| Crystal | Symmetry | Method | Result |
|---|---|---|---|
| CsSbTeO6 | Imma | DFT-r2SCAN | Te 5s PDOS per atom integrated over occupied states 0.7; Te 5s-band center vs. VBM (occupied states) -9.97 eV; Te 5p PDOS per atom integrated over occupied states 1.3; Te 5p-band center vs. VBM (occupied states) -5.74 eV; O 2p PDOS per atom integrated over occupied states 5.1; O 2p-band center vs. VBM (occupied states) -2.30 eV |
| Eu(SO4)(OH) | P21/c | DFT-r2SCAN | Eu 5d PDOS per atom integrated over occupied states 1.1; Eu 5d-band center vs. VBM (occupied states) -3.63 eV; Eu 4f PDOS per atom integrated over occupied states 6.2; Eu 4f-band center vs. VBM (occupied states) -0.96 eV; H 1s PDOS per atom integrated over occupied states 0.3; H 1s-band center vs. VBM (occupied states) -4.84 eV |